Simulation summary

crystal & symmetry & system & theory & remark & surface energy [J/m²] \\
\hline
Ti2VO6 & P42/mnm & (210) surface & r²SCAN+U+rVV10 & may be polar & 1.2 \\